Simulation summary

We ran LAK on r2SCAN geometries on an In atom (neighbours O at 2.07, 2.09, 2.10, 2.18, 2.20 and 2.55 Å; nearest metal In at 3.01 Å; 2.95 Å from the defect) at interstitial H (charge +1; as a hydroxyl; nearest metals In at 2.4 Å, Zn at 2.6 Å, In at 2.6 Å, In at 2.9 Å and Ga at 3.0 Å) in amorphous phase of In-Ga-Zn-O with 3:1:1 cation stoichiometry (remark: such values missed their lab check, which had only other elements; a learned potential made the glass) and found that its ¹¹⁵In quadrupole coupling C_Q (eQV_zz/h) is -239 MHz and its quadrupolar asymmetry parameter ηQ is 0.81.

When an In atom (bonded to 6 O; to 5 O without the defect; 3.43 Å from the defect) at interstitial H (charge -1; as H on metal; nearest metals Zn at 1.6 Å, In at 1.9 Å, In at 2.8 Å, Ga at 3.1 Å and In at 3.4 Å) in amorphous phase of In-Ga-Zn-O with 3:2:1 cation stoichiometry is calculated with LAK on r2SCAN geometries (remark: such values missed their lab check, which had only other elements; a learned potential made the glass; usually not the lowest form at this charge; includes a lasting rearrangement of the glass), the ¹¹⁵In quadrupole coupling C_Q (eQV_zz/h) is -151 MHz.